Q: What does HSE06 give for Zn$_3$MnSe$_4$ in #215?
A: The effective mass of electrons is 0.17 m0.

Q: What does rVV10 give for SbAsSe$_3$ in #12 (remark: doubtful: the gap is so narrow that the bands may be inverted)?
A: The effective mass of electrons is 0.11 m0.

Q: What does LDA give for HgSnS$_2$ in #156?
A: The effective mass of electrons is 0.64 m0.

Q: What does r2SCAN give for Cs3La3TeS5 in Cm (remark: doubtful)?
A: The effective mass of electrons is 0.78 m0.

Q: What does HSE06 give for MgAg$_2$GeSeTe$_3$ in #8?
A: The effective mass of electrons is 0.12 m0.

Task: estimate the r²SCAN+D3(BJ) result for ScSbO$_4$ in #88.
Answer: effective mass of electrons 0.46 m0

Task: estimate the HSEsol result for ZnTl$_2$F$_4$ in #139.
Answer: effective mass of electrons 0.43 m0

Task: estimate the r2SCAN result for MgAu$_2$SiTe$_4$ in #82.
Answer: effective mass of electrons 0.06 m0

Q: What does PBEsol give for TlPS$_2$Se$_2$ in #1 (remark: doubtful)?
A: The effective mass of electrons is 0.20 m0.

Task: estimate the HISS result for Ga$_2$CuAuTe$_2$Se$_2$ in #5.
Answer: effective mass of electrons 0.09 m0

Q: What does AM05 give for KNa2ZnH5 in Immm?
A: The effective mass of electrons is 0.35 m0.

Task: estimate the LDA result for scandium tantalate in #119.
Answer: effective mass of electrons 0.45 m0

Task: estimate the rVV10 result for Al$_4$SeS$_3$Cl$_4$ in #1 (remark: doubtful).
Answer: effective mass of electrons 0.49 m0

Task: estimate the HLE17 result for VYS$_4$ in #88.
Answer: effective mass of electrons 1.64 m0

Task: estimate the r2SCAN result for In$_3$P$_2$Sb in #119.
Answer: effective mass of electrons 0.03 m0

Q: What does r2SCAN give for In$_2$AgNaS$_2$Te$_2$ in #5?
A: The effective mass of electrons is 0.16 m0.

Task: estimate the PBEsol result for Hf$_2$CN$_4$ in #164.
Answer: effective mass of electrons 1.08 m0

Task: estimate the PBEsol result for CsRbThSnS4 in P2/m.
Answer: effective mass of electrons 0.70 m0

Task: estimate the HSE06 result for Cu3In2AlO6 in C2/m.
Answer: effective mass of electrons 0.51 m0

Q: What does r2SCAN give for SnHg2ZnTe4 in P3m1 (remark: doubtful: the gap is so narrow that the bands may be inverted)?
A: The effective mass of electrons is 0.06 m0.

Task: estimate the optB86b-vdW result for V$_2$InLuO$_8$ in #82 (remark: doubtful).
Answer: effective mass of electrons 1.45 m0

Q: What does mBJ give for Ga$_4$NPSbAs in #82 (remark: doubtful)?
A: The effective mass of electrons is 0.12 m0.

Task: estimate the r2SCAN result for CdZn$_3$SeS$_2$Te in #8.
Answer: effective mass of electrons 0.16 m0

Q: What does PBEsol give for Al$_4$PAs$_2$Sb in #160?
A: The effective mass of electrons is 0.33 m0.